Computed values

- silicon dangling bond back-bonded to three silicon atoms near the interface of HfO2 with Si(001), 0.6 Å into the Si from interface 1, the upper (001) face of Si against HfO2, total charge 0, reaction: Si• + HCl → Si-Cl + H: r2SCAN+rVV10 (remark: one path at one site in one model; the bonds that change differ from those named; the released atom ends up bonded, not free; more than one step, with one saddle converged; not checked against measurements) ΔETS vs. DB⁰ + HCl(g) 0.78 eV
- a Ge dangling bond (backed by two Ge and one Si) near the interface of SiO2 on relaxed Si0.25Ge0.75(001), 0.5 Å into the Si0.25Ge0.75 from interface 2, total charge 0, reaction: Ge• + HCl → Ge-Cl + H: LC-ωPBE (remark: one path at one site in one model; a route with other bond changes is lower; not checked against measurements) ΔETS vs. DB⁰ + HCl(g) 1.51 eV
- an As dangling bond (backed by two Ga) near the interface of Al2O3 on As-terminated GaAs(001), 0.7 Å into the GaAs from interface 1, the upper As-terminated (001) face of GaAs against Al2O3, total charge 0, reaction: among the atoms of As• + HCl, a step that breaks Cl-H and forms As-H and Al-Cl: r2SCAN+rVV10 (remark: one path at one site in one model; a more direct path may be much lower; not checked against measurements) ΔETS vs. DB⁰ + HCl(g) 0.45 eV